orthorhombic La2CuBiS5 (Ima2, no. 46) was studied in LDA (remark: doubtful: it includes the strain energy of another functional's geometry), where its E_form equals -1.5 eV per atom. Within MACE-MPA-0 (machine-learned potential), Au2GeS3 (Cc) is found to have an E_form of -0.1 eV per atom. Within GGA-PBEsol, Cs3Ta2NbO9 (Cmmm) is found to have an E_form of -2.5 eV per atom. Within SevenNet-l3i5+D3(BJ) (machine-learned potential), rhombohedral Cd6ZnSe3Te4 (R3m, no. 160) is found to have an E_form of -0.4 eV per atom.